According to r2SCAN, Y4CuSn8 (Pmm2) has a shortest Cu–Sn bond length of 2.47 Å, a NN Sn–Sn separation of 2.89 Å and a shortest Y–Sn bond length of 3.13 Å.

According to r2SCAN, YRh3P (I4mm) has a shortest Rh–P bond length of 2.19 Å and a shortest Y–Rh bond length of 2.92 Å.

According to r2SCAN, Sc5Cu (C2/m) has a shortest Sc–Cu bond length of 2.73 Å and a NN Sc–Sc separation of 3.05 Å.

According to r2SCAN+U, Bi2Ga2Cr2O9 (Pbam) has a shortest Ga–O bond length of 1.80 Å, a shortest Cr–O bond length of 1.95 Å and a shortest Bi–O bond length of 2.14 Å.